DFT results

r2SCAN molecular dynamics predicts that the recoil ejection of F from the surface of hydroxylated α-Al2O3(0001), with 15.3 bridging OH per nm², then modified (added HF: 0.7 per nm²) (kick along the outward normal to the F atom, which has 2 F-Al bonds to the surface and lies 3.22 Å below the highest atom, 1.37 nm² cell at 0 K, one trajectory after a recoil of 9.583 eV) has a F_restoring on F at t = 46.32 fs of 0.62 eV/Å and a F_restoring on F at t = 53.54 fs of 0.51 eV/Å.
r2SCAN molecular dynamics gives the O knock-on in indium gallium zinc oxide (layered structure with Ga/Zn ordering, lattice parameters b < a < c, bonded to 1 Ga and 3 In, 182-atom cell, 0 K, knock-on direction roughly 3° off [001], 56° away from the nearest bond direction, path passing 1.7 Å from the O atom 4.5 Å ahead, one trajectory after a 15.7 eV recoil) (remark: may be off, as a trajectory didn't conserve energy well) a potential energy relative to the perfect crystal at 2.45 fs of 0.77 eV, a potential energy relative to the perfect crystal at 4.09 fs of 1.84 eV, a potential energy relative to the perfect crystal at 5.76 fs of 3.13 eV, a potential energy relative to the perfect crystal at 8.37 fs of 5.05 eV, a potential energy relative to the perfect crystal at 12.2 fs of 6.87 eV and a potential energy relative to the perfect crystal at 18.96 fs of 7.67 eV.
r2SCAN+rVV10 gives MoCl5 adsorbed on α-cristobalite SiO2(101) with 4.9 Si-CH3 per nm² (coverage 0.61 per nm², intact) (remark: at best metastable, as a reacted form is lower in r2SCAN+rVV10) an adsorbate net charge from Bader analysis of -0.01 e, a VL shift upon adsorption of 0.17 eV and an adsorbate magnetic moment, Hirshfeld spin analysis, magnitude of 1.00 μ_B.
r2SCAN+rVV10 predicts that the ligand transfer F* + In(CH3)3 → CH3* + InF(CH3)2, which hands CH3 to a top Mg atom (originally bonded to 5 F) on MgF2 (110) surface (periodic surface cell, 1.58 nm² in area) has a ZPE correction to the adsorption energy before reaction of 0.01 eV.
DD-r2SCAN gives Sc substituting for Si adjacent to Sc substituting for Si in 4H-carborundum in P6_3mc (Si_k–Si_k site pair, M(q = 0) = 0 μ_B, M(q = -1) = 1 μ_B, with the q = -1 state metastable) (remark: the spin is unsure; may be a broken-symmetry spin state; such barriers missed their lab check, and real ones can be far lower) a Marcus-theory energy barrier to hole capture, initial charge -1 of 0.05 eV.
PW6B95-D3(BJ)//ωB97X-D3(BJ) gives an intermediate of the gas-phase ligand exchange Pt(CH3)2(cod) + SiH2I2 → Pt(CH3)(cod)I + SiH2ICH3 (singlet, whose only reacting bonds are the old Pt-C and the new Pt-I; cod: 1,5-cyclooctadiene) (remark: not checked against measurements) an enthalpy relative to the separated reactants at 298 K of -30.5 kJ mol⁻¹.
PBEsol on r2SCAN geometries predicts that Os substituting for N in hexagonal niobium(III) nitride in P-6m2 (remark: not checked against measurements; may not be converged with the cell's size) has a heat of solution of osmium (references: bulk Os, N2) of 11.13 eV.
r2SCAN molecular dynamics gives the recoil ejection of HCl from the surface of monoclinic HfO2(-111), OH-terminated with 2.3 terminal and 2.3 bridging groups per nm², to which 6.1 HCl per nm² were added (HCl given 0.3374 eV along the outward surface normal as one unit, without covalent bonds to the substrate, Cl the outermost atom, 1.31 nm² cell, T = 0 K, one MD run) a HCl center-of-mass kinetic energy along the surface normal at 40.3 fs of 0.27 eV, a HCl center-of-mass kinetic energy along the surface normal at 85.3 fs of 0.18 eV and a HCl center-of-mass kinetic energy along the surface normal at 142.3 fs of 0.12 eV.
r2SCAN on HSE06 geometries gives Cd on Ga's site next to Mg on Ga's site in zinc-blende GaP in F-43m (charge -1, spin 1/2, about Cs symmetry, nucleus: P with 2 Ga at 2.30 to 2.31 Å, 1 Mg at 2.49 Å and 1 Cd at 2.52 Å, with the most spin) a net unpaired spin inside the atomic Voronoi polyhedron of 0.276 electrons.
rev-vdW-DF2 gives CH3CH2CHC* → CH3CHCHC* + H* on the Si-terminated (10-11) surface of hexagonal MoSi2 (remark: not checked against measurements) a ΔEr (each adsorbed species calculated separately) of 0.17 eV.
r2SCAN+rVV10 gives a surface Zr atom (bonded to 6 O, and to Cl of the adsorbate; 1.4 Å below the adsorbate-free surface's top heavy atom; one of 3 alike) beside intact adsorbed Si2Cl6 on bare m-ZrO2(-111) surface (θ = 0.75 nm⁻²) (remark: at best metastable, as a reacted form is lower) a minimum Zr–O bond length of 2.04 Å, a longest Zr-O bond distance of 2.18 Å and a surface–adsorbate Zr–Cl bond length of 3.07 Å.
harmonic transition-state theory on optB88-vdW//rev-vdW-DF2 predicts that the reaction Ti(N(CH3)2)3(Cp)* → Ti(N(CH3)2)2(Cp)* + N(CH3)2* on Si-terminated C54-TiSi2(111) precovered with 3.3 N(CH3)2 per nm² (1.82 nm² cell) (remark: the same calculation in rev-vdW-DF2 missed its lab check on clean surfaces' barriers; may be too fast, as any rise to the separated fragments isn't counted) has a log10 of the rate constant of the forward reaction in s⁻¹ at 200 °C of -8.1, a log10 of the rate constant of the forward reaction in s⁻¹ at 300 °C of -4.8, a log10 of the rate constant of the forward reaction in s⁻¹ at 400 °C of -2.5 and a log10 of the reactive sticking probability at 300 °C, assuming no blocking by the layer of -15.3.
ωB97X-D3(BJ) gives the WBr4 + SiBrCl3 abstraction channel of the gas-phase WBr5 + SiCl3 reaction a Hirshfeld partial charge on the W atom of the first product of 0.36 e, a length of the new silicon–bromine bond in the second reaction product of 2.18 Å, a Si–Br Mayer bond order in the second product (new bond) of 1.25 and a Hirshfeld atomic charge of Si in the second reaction product of 0.32 e.
HSE06 on r2SCAN+rVV10 geometries predicts that Na/Sc co-doped zinc-blende ZnO (8.33% Na and 8.33% Sc, as fractions of cation sites) (σ = 0, single SQS configuration, Zn40Na4Sc4O48) (remark: this method missed its lab check) has a calculated energy band gap (counting any defect levels) of 2.48 eV.
r2SCAN+rVV10 gives a surface Rh atom (bonded to 9 Rh, and to N of the adsorbate; 0.1 Å above the adsorbate-free surface's top heavy atom; one of 3 alike) beside the adsorbed product of the step NMe2* → NMe* + CH3* (earlier: NMe2 is adsorbed alone) on bare Rh(111) surface (θ = 1.01 nm⁻²) (remark: the product may have lower forms) a min. Rh-Rh bond distance of 2.65 Å, a longest Rh-Rh bond distance of 2.77 Å and a surface–adsorbate Rh–N bond length of 1.97 Å.
r2SCAN with HSE06 band edges predicts that interstitial Pd in hexagonal lanthanum(III) oxide (dopant-favourable growth limit, μ_Pd − μ_Pd(elemental) = 0 eV) (remark: a lower state may be missing; not checked against measurements) has a ΔEf(q = -1) with the Fermi energy at the VBM of 7.86 eV and a ΔEf(q = -2) with the Fermi energy at the VBM of 11.74 eV.